Computed values

r2SCAN+rVV10 predicts that the band of the C-H stretch of CH2 bonded to C and N (the lower in wavenumber of 2 such; 4 modes per cell) at the reacting site after the step N-H* + Hf(NEtMe)4 → N-Hf(NEtMe)3* + HNEtMe on β-Si3N4(0001) with 6.0 NH2 and 6.0 NH per nm² (1.5 nm² cell) (remark: such values missed their lab check in r2SCAN+rVV10; the product may have lower forms) has an intensity-weighted band centre (harmonic) of 2885 cm⁻¹, an anharmonic vibrational frequency in the Morse approximation of 2748 cm⁻¹ and a harmonic wavenumber ν̃ of the deuterated analogue (D instead of H) of 2110 cm⁻¹. rev-vdW-DF2 gives the surface reaction SiClF3(ads) → SiF3(ads) + Cl(ads) on C49-TiSi2(021) with Si termination (lattice parameters a < c < b) (remark: not checked against measurements) a reaction energy at infinite separation of the adsorbed species of -1.08 eV. PBE0-D3(BJ)//ωB97X-D3(BJ) gives the product complex for the gas-phase ligand-exchange reaction Nb(CH3O)5 + SiH2Cl2 → Nb(CH3O)4Cl + SiH2ClOCH3 (singlet state) (remark: not checked against measurements) a 298 K enthalpy referenced to the isolated reactants of -113.1 kJ mol⁻¹. r2SCAN with semicore states predicts that an O atom (bonded to 1 Ga and 2 Zn at 1.81 to 1.93 Å) in amorphous In-Ga-Zn-O (In:Ga:Zn = 1:3:6) (quenched, defect-free, sample ID 1) (remark: such values missed their lab check; a learned potential made the glass) has a ¹⁷O quadrupole coupling constant (C_Q) of 5.11 MHz. PBE0-D3(BJ) predicts that gaseous SnMeCl3 has a Sn-C internuclear separation (center-ligand) of 2.114 Å, a Sn-Cl internuclear separation (center-ligand) of 2.311 Å, an IAO atomic charge at the Sn centre of 1.29 e and a QTAIM charge on the central Sn of 1.93 e. rev-vdW-DF2 gives HI* + O* → OH* + I* on the Ni-terminated δ-Ni2Si(100) surface (b < a < c) (remark: this method missed its lab check) an activation energy Ea (reference: reactants adsorbed separately) of 0.04 eV. HSE06 on r2SCAN+rVV10 geometries predicts that a free-standing (112) film of 2 cation layers cut from anatase (I41/amd) TiO2 (bare) (remark: not checked against measurements; the film left that phase as it relaxed, and what it became depends on the search) has a slab energy in excess of the bulk crystal divided by the total area of both surfaces of 0.616 J/m2 and an absolute difference in E_vac between the top and bottom surfaces of 0.00 eV. ωB97M-V//ωB97X-D3(BJ) predicts that gaseous ZrHF (name: fluorohydridozirconium) has a ΔE for cation relaxation from the neutral equilibrium structure of -0.12 eV and an energy change of the anion on relaxation from the neutral geometry of -0.02 eV. r2SCAN-D4//ωB97X-D3(BJ) gives dissociative electron ionisation of an isolated C6F6 molecule giving neutral C6F5, F⁺ and 2 outgoing electrons (parent molecule: hexafluorobenzene) a reaction threshold energy from thermochemistry at 0 K of 22.62 eV. RPBE//rev-vdW-DF2 gives the reaction Ta((CH3)3CNH)(NH)* + H* → Ta(NH)* + (CH3)3CNH2* on N-terminated ε-TaN(10-11) (remark: the saddle is only one stage's, and another may be higher; DFT didn't follow the whole path) an activation energy Ea (reference: reactants adsorbed separately) of 2.36 eV. PBE0-D3(BJ) predicts that the gas-phase reaction TiCl2(NMe2)2 → TiCl(NMe2)2 + Cl has an enthalpy of bond dissociation at 298 K of 434.5 kJ mol⁻¹ and a reaction entropy at 298 K and 1 bar of 139 J/(mol K). DD-r2SCAN + one-dimensional multiphonon theory with HSE06 coupling gives Si-site Al (AlSi) in sinoite (Si2N2O) (spin state with total moment 2 μB for defect charge +1 and 1 μB for defect charge 0) (remark: from an extrapolated curve; near or past the s-wave limit, so it only shows fast capture; such values missed their lab check badly, and real capture can be far faster) a direct multiphonon hole capture cross-section at 300 K, charge state 0 of 6.2e-14 cm².